{"compound": "ZrSSe", "space_group": "P3m1, no. 156", "system": "[11-20] axis strained uniaxially by +2.4%", "lab value": "ZrSSe (P-3m1): band gap = 1.46 eV (single crystal, n-type, approximate)", "method": "GW (G₀W₀@PBE)", "calculated band gap [eV]": 1.04}
{"compound": "HfGe4SiN8", "space_group": "C2/m, no. 12", "system": "[001] axis strained uniaxially by -2.25%", "method": "GLLB-SC", "calculated band gap [eV]": 2.18}
{"compound": "Bi2Se3", "space_group": "Pnma", "system": "-1.5% biaxial strain in the (010) plane", "lab value": "unstrained Bi2Se3 (tetradymite type, R-3m): band gap = 0.28 eV", "method": "PBE+D3(BJ)", "calculated band gap [eV]": 0.79}
{"compound": "cubic perovskite KZnF3", "method": "GW (G₀W₀@PBE)", "calculated band gap [eV]": 7.03}
{"compound": "Zr3Si3N8", "space_group": "P-6, no. 174", "system": "same cell size and shape as Ge3Si3N8", "method": "HSE06@PBE", "remark": "doubtful: a control may not isolate what it is meant to, or may not be quite as described", "calculated band gap [eV]": 2.12}
{"compound": "TiSnS4", "space_group": "Imma, no. 74", "system": "-3% equibiaxial strain in (001)", "method": "DFT-PBEsol", "calculated band gap [eV]": 0.00}
{"compound": "WC", "space_group": "P6_3mc, no. 186", "lab value": "WC (P-6m2): band gap = 0 eV (a metal, no gap)", "method": "LDA+SOC", "calculated band gap [eV]": 0.00}
{"compound": "CaCH2O3Cl", "space_group": "C2/m, no. 12", "system": "-1% equibiaxial strain in (001)", "method": "GLLB-SC", "calculated band gap [eV]": 5.85}